Simulation summary

## Mg5LaAg4 (P4/mmm, No. 123), neutral silver on the magnesium site (site 2 of 3), 40-atom supercell
PBEsol results
electronic density of states near the Fermi level (within about 0.4 eV): 0.432 states/eV per atom

## Ba3Nb4O12 (Im-3m, No. 229), calcium dopant on a barium site, substitution level 1/6
BLYP results
remark: doubtful
electronic density of states near the Fermi level (within about 0.4 eV): 0.176 states/eV per atom

## Ba3NiRu2Ir3As6 (F222, No. 22)
r²SCAN results
electronic density of states near the Fermi level (within about 0.4 eV): 0.538 states/eV per atom
energy relative to the composition-weighted average of BaRuIrAs2 and BaNiIrAs2 in their I-4m2 forms: 0.310 meV per atom

## TiCr2 (Fd-3m), Sb substituting for Ti, 12.5% Sb
LDA results
electronic density of states near the Fermi level (within about 0.4 eV): 0.683 states/eV per atom

## BaCaTa2O6 (P4/mmm), neutral Ca vacancy, 40-atom cell
HSE06 results
electronic density of states near the Fermi level (within about 0.4 eV): 0.194 states/eV per atom

## Ti3W3Al2 (R32, No. 155), tantalum dopant on a tungsten site, substitution level 1/12
OFR2 results
electronic density of states near the Fermi level (within about 0.4 eV): 1.043 states/eV per atom

## Ti3Zn2N (P4_132, No. 213), neutral hydrogen interstitial, 24-atom supercell
rev-vdW-DF2 results
electronic density of states near the Fermi level (within about 0.4 eV): 0.848 states/eV per atom

## NbVP (P31m, No. 157), neutral niobium vacancy defect, 27-atom supercell
PBEsol results
electronic density of states near the Fermi level (within about 0.4 eV): 0.782 states/eV per atom

## K2NbRuO6 (Fm-3m, No. 225), neutral niobium vacancy defect, 40-atom supercell
r2SCAN+SOC results
remark: doubtful
electronic density of states near the Fermi level (within about 0.4 eV): 0.273 states/eV per atom

## Ni3B (trinickel boride) (P1, No. 1)
r²SCAN results
electronic density of states near the Fermi level (within about 0.4 eV): 0.819 states/eV per atom

## CuNb2Se6, 2D sheet
HSE06 results
electronic density of states near the Fermi level (within about 0.4 eV): 0.292 states/eV per atom

## Ca2Cu4SiAs3 (P-4m2, No. 115)
HSE06 results
electronic density of states near the Fermi level (within about 0.4 eV): 0.214 states/eV per atom

## Nb4MoCN4 (P3m1, No. 156)
optB88-vdW results
electronic density of states near the Fermi level (within about 0.4 eV): 0.194 states/eV per atom

## Li3SrTa4O12 (Im-3, No. 204)
PBEsol results
electronic density of states near the Fermi level (within about 0.4 eV): 0.138 states/eV per atom

## MgLaRh4 (F-43m, No. 216), neutral magnesium on the lanthanum site, 24-atom supercell
PBEsol results
electronic density of states near the Fermi level (within about 0.4 eV): 0.895 states/eV per atom

## Fr3As (P6_3/mmc, No. 194)
revTPSS results
remark: doubtful: the average over energy may be far from the value at the Fermi level itself, and can even change the other way
electronic density of states near the Fermi level (within about 0.4 eV): 0.758 states/eV per atom

## Ba2CaAu (R3m), Rb substituting for Ba (12-fold site), 12.5% Rb
r2SCAN+SOC results
electronic density of states near the Fermi level (within about 0.4 eV): 1.019 states/eV per atom

## Sc2Ni2Si (Immm, No. 71)
r2SCAN+rVV10 results
electronic density of states near the Fermi level (within about 0.4 eV): 0.693 states/eV per atom

## Pd2NiPt3Si4 (Amm2, No. 38)
r²SCAN results
electronic density of states near the Fermi level (within about 0.4 eV): 0.158 states/eV per atom
Voigt–Reuss–Hill shear modulus: 43.11 GPa
polycrystalline Young's modulus (Hill): 120.5 GPa
energy relative to the composition-weighted average of PdNi2Si2 and PdPt2Si2 in their P4/mbm forms: 15.41 meV per atom
Hill-averaged Poisson ratio: 0.398
longitudinal acoustic velocity (polycrystalline average): 4.673 km/s

## ScZrS3 (P-6c2, No. 188)
PBEsol results
electronic density of states near the Fermi level (within about 0.4 eV): 0.280 states/eV per atom
Voigt–Reuss–Hill shear modulus: 38.35 GPa
polycrystalline Young's modulus (Hill): 90.03 GPa
elastic modulus C11: 75.28 GPa
elastic modulus C12: 25.60 GPa
elastic modulus C13: 16.44 GPa

## Sr2Ir3AgSn4 (P-4m2, No. 115)
BEEF-vdW results
electronic density of states near the Fermi level (within about 0.4 eV): 0.611 states/eV per atom

## HfZr2Ti2N5 (Immm, No. 71), neutral titanium on the zirconium site, 50-atom supercell
r2SCAN+rVV10 results
electronic density of states near the Fermi level (within about 0.4 eV): 0.405 states/eV per atom

## MnFe6Ge (P-6m2)
MS-B86bl results
remark: doubtful
electronic density of states near the Fermi level (within about 0.4 eV): 0.828 states/eV per atom
spin polarization near the Fermi level: 4.92 %
maximum site-projected spin moment: 3.304 μ_B

## Pt6AlGa (I-42m)
r²SCAN results
electronic density of states near the Fermi level (within about 0.4 eV): 0.493 states/eV per atom
energy relative to the composition-weighted average of Pt3Al and Pt3Ga in their I4/mcm forms: 1.777 meV per atom